Within r2SCAN, an In atom (bonded to 5 O; 3.88 Å from the defect) at an O vacancy holding one H (charge +1; as H on metal; the missing O was bonded to 2 In, 1 Ga and 1 Zn; nearest metals Zn at 2.1 Å, Ga at 2.2 Å, In at 2.6 Å, In at 2.7 Å and Ga at 3.3 Å) in low-density amorphous InGaZnO4 (4.75 g/cm³) (remark: not checked against measurements; a learned potential made the glass; without the cell's charged background, about 0.2 eV higher per unit of positive charge; with the core hole its sign may differ) is found to have an initial-state In 1s core-level binding energy shift relative to the In average in the defect-free film of -0.15 eV and an initial-state ΔBE(In 1s) vs. the same atom without the defect of 0.12 eV.